First-principles data

Crystal, Space group, measured, Functional, Elastic shear modulus [GPa], Young's modulus [GPa]
Zr₃Ni₆Si₂, Im-3m, -, r²SCAN, 92, 235
KNaBaO₂, P2₁/m, -, r2SCAN+rVV10, 22, 57
Ti₃GeSiN₆, P2₁/m, -, r²SCAN, 88, 211
ThCd₃P₂Se₂, R3m, -, r2SCAN+rVV10, 16, 45
RbKHf₆Ti₉C₁₂O₆, P312, -, r²SCAN, 99, 248
ordered LiIn₁.₅Ga₀.₅AsTeSe, P-4m2, -, r2SCAN+rVV10, 18, 46
Ti₃TaN₄, Pm-3m, -, r²SCAN, 195, 484
In₃AsSe₃, R3m, -, r2SCAN+rVV10, 20, 52
Bi₅As₁₁O₂₃, P1, -, r2SCAN+rVV10, 21, 50
K₂SnF₄, Cc, -, r²SCAN, 9, 23
Ti₇Nb₂N₉, R-3m, -, r²SCAN, 200, 493
NdYB₂N₄, P1, -, r²SCAN, 77, 199
PtAg, P-6m2, -, PBEsol, 66, 178
Sn₃Te₄, R-3m, -, r2SCAN+rVV10, 10, 28
KAuTe, P63/mmc, -, r²SCAN, 16, 42
LiCuO2, C2/c, -, r2SCAN+U, 57, 140
Mg₂Zr₃N₅, P6₃/mmc, -, r²SCAN, 141, 343
MgAl₂O₄, R3m, "MgAl2O4 (Fd-3m): Young's modulus = 238 GPa (ceramic); MgAl2O4 (cubic, Fd-3m): shear modulus = 107 GPa (polycrystal, 293 K)", r²SCAN, 106, 270
Pt₅Ag₄B, P31m, -, r²SCAN, 55, 151
Cs₆W₂O₉, I4/m, -, r²SCAN, 9, 23
Pt₄Sn₅, P6₃/mmc, -, r²SCAN, 42, 114
Pd₂AuIn, P4/mmm, -, r²SCAN, 56, 150
NiMnAl₂O₆, R3, -, r2SCAN+U, 135, 339
CsGe₄Nb₁₆Te₁₆, P4/m, -, PBEsol, 12, 30